Computed values

Crystal & Space group & System & Theory & Remark & Result \\
\hline
cleavage of hydrogen from surface-bound CoH(PF$_{3}$), with Co(PF$_{3}$) and H both staying adsorbed, on CoSi$_{2}$(111) terminated by silicon & - & - & harmonic transition-state theory on RPBE//rev-vdW-DF2 & - & log10(k$_{f}$/s⁻¹) at 200 °C 11.9; log10(k$_{f}$/s⁻¹) at 300 °C 12.2; log10(k$_{f}$/s⁻¹) at 400 °C 12.3; log10 k$_{b}$ (s⁻¹ per site, unit coverages) at 300 °C 10.5 \\
amorphous HfO2 with 6.7 OH per nm² & - & reacted HI (split into I (on Hf) and H (on O)), coverage 0.84 per nm² & r²SCAN on r²SCAN+rVV10 geometries & one small patch, and a learned potential made the glass; other products may be lower & change in vacuum level on adsorption (after minus before) 0.64 eV \\
TiN(111), with a full layer of O in the places of the next N, and H on one O in three & - & bis(ethylcyclopentadienyl)ruthenium adsorbed on a full inhibitor layer of trimethoxy(propyl)silane (bound by Si(nPr)(OMe)3 + H* → SiC5H13O2* + CH4O; 1.8 per nm²), less one molecule per cell,, 1.62 nm² cell & transition-state theory on r²SCAN+rVV10 & not checked against measurements; with estimated vibrations & log10(ν$_{des}$ / s⁻¹) for desorption of the intact molecule at 250 °C 18.2 \\
Y-doped zinc-blende Zn$_{0.67}$Mg$_{0.33}$O (4.17% of cation sites) with 2.08% compensating cation vacancies & - & 0 GPa, Zn$_{29}$Mg$_{16}$Y$_{2}$O$_{48}$ quasirandom supercell, single configuration & r²SCAN+rVV10 & not checked against measurements & energy difference from the wurtzite phase, E − E$_{wurtzite}$ 43.9 meV per formula unit \\
rhombohedral B$_{13}$C$_{2}$ & - & structure optimized with r2SCAN & HSE06 & - & ⟨v$_{F}$⟩ 4.37 ×10⁵ m/s \\
reaction C$_{2}$HF$_{5}$(g) + e⁻ → CF$_{3}$CHF⁺(g) + F(g) + 2e⁻ & - & parent molecule: pentafluoroethane & r²SCAN-D4//ωB97X-D3(BJ) & - & thermodynamic threshold energy at 0 K 14.61 eV \\
In-Ga-Zn oxide (amorphous, 1:1:4 metal atomic ratio) & - & In atom (neighbours O at 2.10, 2.14, 2.15, 2.16 and 2.36 Å; nearest metal In at 3.23 Å; 3.93 Å from the defect) at an O vacancy holding one H (charge 0; as H on metal; the missing O was bonded to 2 In and 2 Zn; nearest metals In at 1.9 Å, In at 2.2 Å, Zn at 2.3 Å, Zn at 2.5 Å and In at 3.5 Å) & r2SCAN & not checked against measurements; a learned potential made the glass; it may ionize in a larger cell; this method's Ga and In couplings were 30 to 70% too small in two measured radicals; the isotropic part lacks core polarization; this form is never the stable one in HSE06 & isotropic part of the ¹¹⁵In hyperfine tensor 57.9 MHz; A$_{min}$(¹¹⁵In) (hyperfine principal value of smallest magnitude) 56.5 MHz; ¹¹⁵In HFCC (intermediate-magnitude principal component) 56.8 MHz; principal value of A(¹¹⁵In) with the largest magnitude 60.5 MHz \\
reaction Rh(acac)(cod)* → Rh(CH3C(O)CHC(CH2)O)(cod)* + H* on Rh(111) precovered with 5.7 NH per nm² & - & 1.57 nm² cell, acac: acetylacetonate, cod: 1,5-cyclooctadiene & rev-vdW-DF2 & - & length of the breaking C-H bond in the transition state 1.50 angstrom; magnitude of the imaginary frequency at the transition state in the rigid-slab approximation 959 1/cm; net adsorbate charge at the transition state from Bader analysis -0.58 e; ΔZPE‡ (forward) -0.19 eV \\
SiCl$_{3}$OCH(CH$_{3}$)$_{2}$ on the Si-terminated C49-TiSi$_{2}$(021) surface (a < c < b) & - & - & r²SCAN+rVV10//rev-vdW-DF2 & the same calculation in rev-vdW-DF2 missed its lab check & adsorption energy E$_{ads}$ (negative = bound) -0.55 eV; formation energy with gas-phase CH$_{4}$, H$_{2}$O, SiH$_{4}$, HCl and H$_{2}$ molecules as reference -1.77 eV \\
silicon (100) surface in the 2×1 reconstruction with one fluorine atom bonded to each dimer atom & - & Cl atom (in AlCl2; bonded to Al; Cl-Al 2.13 Å) of reacted AlCl3 (split into AlCl2F (with F from the slab, on F) and Cl (on Si)), adsorbate coverage of 0.85 per nm² & HSE06 ΔSCF on r²SCAN+rVV10 geometries & not checked against measurements; other products may be lower & ΔBE(Cl 2p3/2) vs. Cl bonded to Al in AlCl$_{3}$(g) -1.51 eV \\
PdBi & P6$_{3}$/mmc & Fuchs–Sondheimer p = 0, no grain-boundary scattering, averaged over orientations & PBEsol + a Boltzmann size-effect model & not checked against measurements; its bulk resistivity comes from a calculation that missed its lab check & ρ(295 K) of a square wire, w = h = 5 nm 31.0 μΩ-cm; ρ(295 K) of a square wire, w = h = 10 nm 21.0 μΩ-cm; ρ(295 K) of a square wire, w = h = 20 nm 15.9 μΩ-cm; ρ(295 K) of a square wire, w = h = 50 nm 12.9 μΩ-cm \\
the reactant complex of the gas-phase reaction Ru(chd)(CO)2 + SiH3NHSiH3 → RuH(N(SiH3)2)(chd)(CO)2 & - & singlet; second reactant: a molecular model of an imide bridge; surface modeled: silicon nitride; chd: 1,3-cyclohexadiene & ωB97X-D3(BJ) & - & ΔS(298 K, 1 bar) relative to separated reactants -203.9 J/(mol K); additional inter-reactant Ru–Si bond distance 2.40 angstrom; Mayer bond order of the extra ruthenium–silicon bond connecting the two reactant fragments 0.70; additional inter-reactant Ru–H bond distance 1.64 angstrom; Mayer bond order of the extra ruthenium–hydrogen bond connecting the two reactant fragments 0.55; Hirshfeld partial charge summed over the first reactant's atoms 0.18 e \\